Ti$_2$FeIn intermetallic in No. 123, (110) surface plane, 4.1 Å slab by MS-B86bl => density of states within about 0.2 eV of the Fermi level 0.964 states/eV per atom
barium copper silicide (Ba$_3$Cu$_2$Si$_4$) in No. 12, (001) surface plane, 8.7 Å slab by DFT (PBEsol) => density of states within about 0.2 eV of the Fermi level 0.738 states/eV per atom
Sc$_3$RhAl$_3$Sn$_2$ intermetallic in No. 189, (10$\bar{1}$0) surface plane, 12.0 Å slab by HISS => density of states within about 0.2 eV of the Fermi level 0.300 states/eV per atom
Au$_2$Pd$_3$Sn$_2$ intermetallic in No. 12, (001) surface plane, 6.5 Å slab by DFT (PBEsol) => density of states within about 0.2 eV of the Fermi level 0.434 states/eV per atom
Ru2CoNi2Al5 in P4/mmm, (110) surface, 8.3 Å film by DFT (PBEsol) => density of states within about 0.2 eV of the Fermi level 0.560 states/eV per atom, largest spin moment on one atom 0.000 μB
RhPt8Pd2 in C2/m, (001) surface, 5.9 Å film by DFT (PBEsol) => density of states within about 0.2 eV of the Fermi level 1.694 states/eV per atom
TiTa8 in I4/mmm, (100) surface, 4.9 Å film by HSEsol (remark: doubtful) => density of states within about 0.2 eV of the Fermi level 0.692 states/eV per atom
Pd$_2$Ni intermetallic in No. 139, (001) surface plane, 16.3 Å slab by DFT (r2SCAN) => density of states within about 0.2 eV of the Fermi level 0.996 states/eV per atom, spin polarisation near the Fermi level -70.45 %, largest spin moment on one atom 1.042 μB
palladium selenide (PdSe) in No. 160, (11$\bar{2}$0) surface plane, 21.2 Å slab by DFT (LDA) => density of states within about 0.2 eV of the Fermi level 0.442 states/eV per atom
VMo, (001) film, about 12 Å thick ({100} on the underlying cubic axes) by SOGGA => density of states within about 0.2 eV of the Fermi level 1.274 states/eV per atom
Mg3La4Y in P4/mmm, (110) surface, 13.6 Å film by vdW-DF-cx => density of states within about 0.2 eV of the Fermi level 1.306 states/eV per atom
Ti$_4$Nb$_2$CN$_5$ in No. 12, (100) surface plane, 13.6 Å slab by DFT (r2SCAN) => density of states within about 0.2 eV of the Fermi level 0.416 states/eV per atom
V$_4$W$_3$Cr intermetallic in No. 123, (110) surface plane, 10.7 Å slab by DFT (r2SCAN) => density of states within about 0.2 eV of the Fermi level 0.904 states/eV per atom
V$_3$W$_5$ intermetallic in No. 123, (110) surface plane, 10.9 Å slab by HISS => density of states within about 0.2 eV of the Fermi level 0.556 states/eV per atom
silver telluride (Ag$_3$Te$_2$) in No. 113, (001) surface plane, 5.1 Å slab by hybrid DFT (HSE06) => density of states within about 0.2 eV of the Fermi level 0.976 states/eV per atom
YScSi in I4/mmm, (001) surface, 7.6 Å film by DFT (r2SCAN) => density of states within about 0.2 eV of the Fermi level 1.408 states/eV per atom
Ca2Pt2Sn in Immm, (100) surface, 8.9 Å film by DFT (PBEsol) => density of states within about 0.2 eV of the Fermi level 0.692 states/eV per atom
CrMo$_3$C$_2$N$_2$ in No. 156, (11$\bar{2}$0) surface plane, 5.6 Å slab by DFT (r2SCAN) => density of states within about 0.2 eV of the Fermi level 0.467 states/eV per atom, spin polarisation near the Fermi level 9.63 %
RhPdZnGa in F-43m, (110) surface, 12.7 Å film by hybrid DFT (HSE06) => density of states within about 0.2 eV of the Fermi level 0.269 states/eV per atom
CaPdBi intermetallic, slab cut parallel to the (100) plane, thickness ≈ 11 Å, indices referred to the ordered cell by DFT (PBEsol) => density of states within about 0.2 eV of the Fermi level 0.489 states/eV per atom
Nb4CrN5 in I4/m, (100) surface, 6.9 Å film by DFT (PBEsol) => density of states within about 0.2 eV of the Fermi level 0.490 states/eV per atom, spin polarisation near the Fermi level 9.69 %
silver copper indium selenide (Ag$_2$CuInSe$_4$) in No. 121, (100) surface plane, 14.2 Å slab by rMS-RPBEl => density of states within about 0.2 eV of the Fermi level 0.472 states/eV per atom
Y$_2$NiZn intermetallic in No. 225, (110) surface plane, 7.3 Å slab by DFT (LDA) => density of states within about 0.2 eV of the Fermi level 0.885 states/eV per atom
zirconium germanide (Zr$_2$Ge) in No. 189, (10$\bar{1}$0) surface plane, 19.2 Å slab by hybrid DFT (HSE06) => density of states within about 0.2 eV of the Fermi level 0.529 states/eV per atom